Task: estimate the r2SCAN result for HgBe7Te8 (P-42m, tetragonal).
Answer: formation energy -0.40 eV/atom